DFT results

When BaNa₂K₂Sb₂ in R-3m is calculated with r2SCAN+rVV10, the volumetric mass density is 3.41 g/cm3 and the crystal binding energy relative to isolated atoms is 2.47 eV/atom.
We ran DFT (PBEsol) on Be₇SiN₆ in Pmn2₁ and found that its volume is 7 A^3/atom.
When Cu₂PdH₂ in P-3m1 is calculated with DFT (r2SCAN), the calculated energy band gap is 0.0 eV.
When Sn₂In₂Sr in C2/m is calculated with DFT (r2SCAN), the volume is 29 A^3/atom.
When CsCN (cesium cyanide) in R3m is calculated with r2SCAN+rVV10, the magnetization M is 0.0 μ_B/atom.
We ran DFT (r2SCAN) on WUB₄ in Cmmm and found that its volumetric mass density is 12.17 g/cm3, its energy above the convex hull of competing phases is -17 meV/atom, its crystal binding energy relative to isolated atoms is 6.91 eV/atom and its N(E_F) is 0.38 per eV per atom.
When BaCs₃HTe₂ in I4mm (element: Ba) is calculated with r2SCAN, harmonic, the frequency of the lowest-lying optic mode at the Brillouin-zone centre calculated with r2SCAN (negative when imaginary) is 22 cm⁻¹, the maximum Γ-point phonon frequency ω_max (r²SCAN, no non-analytic term correction) is 801 cm⁻¹, the minimum r2SCAN phonon frequency at cell-doubling zone-boundary points (negative if imaginary) is 4 cm⁻¹, the r2SCAN most negative phonon frequency (0 if no imaginary modes) is 0 cm⁻¹, the maximum phonon wavenumber at the r2SCAN level is 840 cm⁻¹ and the average phonon frequency (r2SCAN) is 152 cm⁻¹.
When Mo₂BaN₄ in Pmn2₁ is calculated with DFT (r2SCAN), the calculated energy band gap is 0.0 eV.
We ran DFT (r2SCAN) on Li4Ca3(CO3)5 in R32 and found that its volume is 12 A^3/atom.
We ran an optimally tuned hybrid (PBE-based) on Sn₂HfSeS₅ in P3m1 and found that its tuned short-range Fock exchange fraction α is 32.1 % and its position variance ⟨r²⟩ − ⟨r⟩² of the tuning Wannier function is 2.69 Å².
We ran r2SCAN+rVV10, from the optical spectrum on Hg₂BaNa₅ in P4/mmm and found that its conduction-electron plasma energy is 4.09 eV.
When HfYbO₃ in Pnma is calculated with DFT (r2SCAN), the E_form is -3.6 eV/atom.